Computed values

## TaNi2AlGe2 (I4mm)
SCAN results
remark: doubtful: it includes the strain energy of another functional's geometry
formation energy referenced to the P4/mmm phases of TaNi2Al3 and TaNi2Ge3: -38.98 meV per atom